DFT results

r2SCAN gives Ti3Zn (Pm-3m) an ε2 at 0.5 eV excluding the intraband (Drude) term of 72, an ε2 at 0.75 eV excluding the intraband (Drude) term of 55, an ε2 at 1 eV excluding the intraband (Drude) term of 44, an ε2 at 1.25 eV excluding the intraband (Drude) term of 40, an ε2 at 1.5 eV excluding the intraband (Drude) term of 33 and an ε2 at 2 eV excluding the intraband (Drude) term of 20.
HSE06 predicts that cubic PtFr2Cl6 (Fm-3m) has a computed band-gap energy of 3.38 eV.